Calculated properties

[r2SCAN+SOC] Cd5Te4S (space group R3m) (remark: The undoped crystal's own electrons and holes change the coefficient by 10 μV/K or more up to 10¹⁸ per cm³ at 600 K and up to 10¹⁹ at 900 K, and the second set's often at heavier doping and lower temperature too. Those values hang on the gap, and on giving electrons and holes the same relaxation time. r2SCAN usually makes a gap too narrow. HSE06 gives these bands a gap of 0.84 eV): intrinsic electrical conductivity in the a direction divided by the relaxation time at 300 K = 7.5e-05 ×10¹⁸ per Ω m s, intrinsic electrical conductivity in the a direction divided by the relaxation time at 600 K = 0.021 ×10¹⁸ per Ω m s, intrinsic electrical conductivity in the a direction divided by the relaxation time at 900 K = 0.18 ×10¹⁸ per Ω m s, intrinsic c-axis conductivity normalised by the relaxation time τ at 300 K = 5.3e-05 ×10¹⁸ per Ω m s, intrinsic c-axis conductivity normalised by the relaxation time τ at 600 K = 0.016 ×10¹⁸ per Ω m s, intrinsic c-axis conductivity normalised by the relaxation time τ at 900 K = 0.13 ×10¹⁸ per Ω m s